DFT results

crystal, space group, method, density of states within about 0.2 eV of the Fermi level [states/eV per atom], mean Fermi velocity [10⁵ m/s]
monoclinic VTiSiGe, "Pm, #6", DFT (PBEsol), 0.661, 3.357